DFT results

Calculations on the gas-phase dissociation WFCl2⁺ → WFCl + Cl⁺ with ωB97M-V//ωB97X-D3(BJ) (remark: not checked against measurements; includes a large, rough spin-orbit shift; a ground state's spin is unsure) yield an energy change on dissociation at 0 K of 8.72 eV.
Calculations on an O atom (bonded to 2 In and 1 Ga; 2.72 Å from the defect) at an O vacancy holding one H (charge -1; as H on metal; the missing O was bonded to 2 Ga and 1 Zn; nearest metals In at 1.8 Å, Zn at 2.1 Å, Ga at 2.7 Å, In at 3.0 Å and Ga at 3.1 Å) in a-InGaZnO (In:Ga:Zn = 1:1:2) with HSE06 on r²SCAN geometries (remark: such values missed their lab check; a learned potential made the glass; it may ionize in a larger cell; metals trap two of the electrons, and in HSE06 such forms are almost never as stable as charge +1) yield a ¹⁷O QCC (C_Q) of 4.89 MHz.
With rev-vdW-DF2, we obtain for the band of the antisymmetric C-H stretch of CH3 bonded to C (6 modes per cell) at the reacting site after the step O-H* + Hf(NEtMe)4 → O-Hf(NEtMe)3* + HNEtMe on Ge(100)-(2×1), with one OH and one H on each dimer, and every OH on the same side of the row (1.3 nm² cell) (remark: not checked against measurements; the product may have lower forms) an integrated IR absorption intensity per cell, polarised along the surface normal of 38 km/mol.
Calculations on the gas-phase reaction WO2F2 → WOF2 + O with a collision-limit estimate on PBE0-D3(BJ) with Lindemann falloff (remark: not checked against measurements; the products need a change of spin) yield a log10(k_max / s⁻¹) at 300 °C in 100 Pa N₂, with k_max an upper bound on the rate constant of -44.3.